CdPdMn$_2$Sb$_2$ (R3m, no. 160)
functional: PET-OMat-S (machine-learned potential)
remark: not the ground state; without LO-TO splitting
ω$_{max}$(Γ): 187 cm-1

Ag$_4$SrAsSb (R3m, no. 160)
functional: PBEsol
calculated VBM–CBM gap: 0.00 eV

SnCaSe$_2$ (R$\bar{3}$m, no. 166), (11$\bar{2}$0)-plane biaxial strain: +2.25%
functional: SevenNet-l3i5 (machine-learned potential)
volume: 28.7 Å³/atom

WPbLi$_2$O$_6$ (P4/m, no. 83)
functional: PBEsol
remark: doubtful: the gap is so narrow that the bands may be inverted
hole conductivity effective mass (directional harmonic mean): 1.704 mₑ

Co$_7$GeSi (P3m1, no. 156), at 6 GPa
functional: PBE
electronic density of states near the Fermi level (within about 0.2 eV): 1.090 states/eV per atom
spin polarization P close to the Fermi level: -58.81 %
largest local magnetic moment (spin contribution): 1.515 μ_B

Ca$_2$RbCsI$_6$ (P4/mmm, no. 123)
functional: HSE06@PBE
calculated VBM–CBM gap: 4.53 eV

Co2PtNi2 (R3m), +3.6% biaxial strain in the (11-20) plane
functional: EAM (force field)
strain energy per atom: 26.16 meV atom⁻¹
direction-averaged in-plane stress σ$_{ip}$ (positive for tension): 9.565 GPa

CoZrHfP (P2$_1$/m, no. 11), -1.5% [100] uniaxial strain
functional: PBE
volume: 16.3 Å³/atom

WO$_3$ (P4/nmm, no. 129), (100)-plane biaxial strain: -1%
functional: PW91
remark: doubtful: it includes the strain energy of another functional's geometry
strain energy per atom: 10.80 meV atom⁻¹

PdSb (P6$_3$/mmc, no. 194), initially wurtzite
functional: r²SCAN
volume: 24.6 Å³/atom

NbTaHfC$_3$ (P3m1, no. 156), uniaxial strain ∥ [0001]: -3%, transverse dimensions constant
functional: PBE
⟨d$_{NN}$⟩: 2.232 Å
shortest center-to-vertex distance in the C coordination polyhedron: 2.211 Å
maximum first-shell C–neighbour separation r$_{max}$: 2.283 Å

Ti$_5$HfN$_6$ (P$\bar{6}$m2, no. 187)
functional: MACE-MPA-0 (machine-learned potential)
incompressibility: 265 GPa